r²SCAN + spin-orbit coupling + Boltzmann transport with a constant mean free path gives Ga6 La1 Pd1 (P4/mmm, No. 123) (crystal structure from r2SCAN) (remark: the same calculation in r2SCAN missed its lab check; so anisotropic that a polycrystal's value can lie far from the mean) an apparent carrier density from the size of the mean Hall coefficient at 295 K of 0.919 ×10²² cm⁻³ and a Hall mobility at 295 K per nm of mean free path of 3.82 cm²/(V s).
LAK on r²SCAN geometries gives an O atom (bonded to 2 Ga and 1 Zn; 3.47 Å from the defect) at an O vacancy (charge 0; the missing O was bonded to 2 In, 1 Ga and 1 Zn; nearest metals Ga at 1.6 Å, In at 1.9 Å, Zn at 2.0 Å, In at 2.3 Å and In at 3.6 Å) in melt-quenched amorphous InGaZnO4 (quench rate 270 K/ps) (remark: such values missed their lab check; a learned potential made the glass) a quadrupole coupling C_Q of ¹⁷O of 4.98 MHz.
optB88-vdW//rev-vdW-DF2 predicts that CH3C(C)CHC(C)CH3 adsorbed on Ru(0001) precovered with 9.8 O per nm² (1.02 nm² cell) (remark: the same calculation in rev-vdW-DF2 missed its lab check on clean surfaces) has a formation energy (against CH4(g) and H2(g)) of 6.07 eV and a change in adsorption energy from the clean surface (positive if weaker) of 1.28 eV.
harmonic transition-state theory on optB88-vdW//rev-vdW-DF2 predicts that the SiBrCl3(a) → SiBrCl2(a) + Cl(a) step on the C49-TiSi2(021) slab terminated by Si (bulk cell with a < c < b) (remark: the same calculation in rev-vdW-DF2 missed its lab check on barriers) has a log10 of the forward rate constant in s⁻¹ (200 °C) of 5.9, a log10 of the forward rate constant in s⁻¹ (300 °C) of 7.0, a log10 of the forward rate constant in s⁻¹ (400 °C) of 7.8, a log10 of the backward rate constant in s⁻¹ (300 °C, per site at unit coverages) of -3.0 and a log10 of the reaction probability per collision from the gas (300 °C) of -5.6.